Simulation summary

[revTPSS] Ag2Nb [Immm, no. 71]: density of electronic states g(E) within roughly 0.2 eV on either side of the Fermi level = 0.582 states/eV per atom